First-principles data

Within r²SCAN, ZrV₂Al₄ [I4/mmm] is found to have an interband ε2 (0.5 eV) of 49, an interband ε2 (0.75 eV) of 35, an interband ε2 (1 eV) of 23, an interband ε2 (1.25 eV) of 21, an interband ε2 (1.5 eV) of 26 and an interband ε2 (2 eV) of 24.